First-principles data

| compound | case | functional | remark | core-level P 2p3/2 binding-energy shift (relative to P bonded to 3 Cl in gaseous PCl3, after adding the adsorbate-free surface's work function) [eV] |
|---|---|---|---|---|
| clean (001)-oriented C54 TiSi2 surface | P atom (bonded to 3 Cl, and to Ti of the surface) of intact adsorbed PCl3, coverage 0.64 per nm² | RPBE ΔSCF on r2SCAN+rVV10 geometries | not checked against measurements; the thin slab distorts; the surface is metastable, as it has a lower form; at best metastable, as a reacted form is lower | -4.15 |